LaSb2O4I in P4/mmm, #123 by LDA -> volume 17.4 Å³ per atom